{"compound": "calcium manganate", "space_group": "Cmcm, orthorhombic", "method": "MACE-MPA-0 (machine-learned potential)", "lowest zone-centre optic mode frequency (negative when imaginary) [1/cm]": -69.29}
{"compound": "PdFe₂CoNi", "space_group": "P4mm, tetragonal", "method": "PET-OMat-S (machine-learned potential)", "lowest zone-centre optic mode frequency (negative when imaginary) [1/cm]": 64.20}
{"compound": "Cr₃Mo₃Sn₂", "space_group": "R3̄, rhombohedral", "method": "GGA-PBEsol", "lowest zone-centre optic mode frequency (negative when imaginary) [1/cm]": 88.65}
{"compound": "potassium hexafluoroantimonate(V)", "space_group": "R3̄, rhombohedral", "method": "r2SCAN meta-GGA", "lowest zone-centre optic mode frequency (negative when imaginary) [1/cm]": 90.21}
{"compound": "Mn₄FePtCo₄", "space_group": "P4mm, tetragonal", "method": "GGA-PBEsol", "lowest zone-centre optic mode frequency (negative when imaginary) [1/cm]": 76.12}
{"compound": "MgTi₂C", "space_group": "R3m, rhombohedral", "method": "GGA-PBEsol", "lowest zone-centre optic mode frequency (negative when imaginary) [1/cm]": 114.1}
{"compound": "C₄H₆I₂N₂Zn", "space_group": "Cmcm, orthorhombic", "method": "r2SCAN+D3(BJ)", "lowest zone-centre optic mode frequency (negative when imaginary) [1/cm]": -156.4}
{"compound": "Zr₈NiPtGa₂", "space_group": "P422, tetragonal", "method": "GGA-PBEsol", "lowest zone-centre optic mode frequency (negative when imaginary) [1/cm]": 80.43}
{"compound": "MgCuZn₂Se₄", "space_group": "I4̄2m, tetragonal", "method": "PET-OMat-S (machine-learned potential)", "lowest zone-centre optic mode frequency (negative when imaginary) [1/cm]": 69.12}
{"compound": "Au₅Cu₃", "space_group": "P4/mmm, tetragonal", "method": "MACE-MPA-0 (machine-learned potential)", "lowest zone-centre optic mode frequency (negative when imaginary) [1/cm]": 32.63}
{"compound": "WAs", "space_group": "I41md", "system": "on the lattice of TaAs", "method": "PET-OMat-S (machine-learned potential)", "lowest zone-centre optic mode frequency (negative when imaginary) [1/cm]": 89.05}
{"compound": "Pt₄Au₃", "space_group": "R3, rhombohedral", "method": "EAM (force field)", "lowest zone-centre optic mode frequency (negative when imaginary) [1/cm]": 70.75}
{"compound": "ordered Cd₀.₂Hg₀.₈S₀.₄Se₀.₆", "space_group": "Imm2, orthorhombic", "method": "Stillinger-Weber (force field)", "lowest zone-centre optic mode frequency (negative when imaginary) [1/cm]": 40.28}
{"compound": "Zr₂CrAg", "space_group": "P4/mmm, tetragonal", "method": "MACE-MPA-0 (machine-learned potential)", "remark": "doubtful: it relaxed to a cell whose proportions differ from the given one's by over 8%", "lowest zone-centre optic mode frequency (negative when imaginary) [1/cm]": 79.34}
{"compound": "Ta₂Mo₈AlNi", "space_group": "P1̄, triclinic", "method": "EAM (force field)", "lowest zone-centre optic mode frequency (negative when imaginary) [1/cm]": 98.35}
{"compound": "FeVAs₂O₈F₂", "space_group": "P1̄, triclinic", "method": "PET-OMat-S (machine-learned potential)", "lowest zone-centre optic mode frequency (negative when imaginary) [1/cm]": 83.77}
{"compound": "Sn₆GeSi₅", "space_group": "P3m1, trigonal", "method": "GFN1-xTB (tight binding)", "lowest zone-centre optic mode frequency (negative when imaginary) [1/cm]": 20.44}
{"compound": "TiFeNi2", "space_group": "I4/mmm", "method": "GGA-PBEsol", "lowest zone-centre optic mode frequency (negative when imaginary) [1/cm]": 201.5}
{"compound": "KLaSn₂O₆", "space_group": "P4/mmm, tetragonal", "method": "GGA-PBEsol", "lowest zone-centre optic mode frequency (negative when imaginary) [1/cm]": 35.67}
{"compound": "La5Ge4", "space_group": "C2/m", "method": "PET-OMAD-S (machine-learned potential)", "lowest zone-centre optic mode frequency (negative when imaginary) [1/cm]": 43.87}
{"compound": "AlB2-type chromium diboride", "system": "+3% biaxial strain in the (0001) plane, other dimensions held", "method": "DFT-LDA", "lowest zone-centre optic mode frequency (negative when imaginary) [1/cm]": 387.1}
{"compound": "Ca2Ta2O7", "space_group": "P21", "method": "r2SCAN meta-GGA", "lowest zone-centre optic mode frequency (negative when imaginary) [1/cm]": 48.61, "mean clamped-ion dielectric constant": 4.164, "direction-averaged n(0)": 2.041}
{"compound": "Mo₆Al₇", "space_group": "R3̄m, rhombohedral", "method": "PET-OMat-S (machine-learned potential)", "lowest zone-centre optic mode frequency (negative when imaginary) [1/cm]": 105.3}
{"compound": "TaCoTe5", "space_group": "Cmcm", "method": "rVV10", "lowest zone-centre optic mode frequency (negative when imaginary) [1/cm]": 30.81}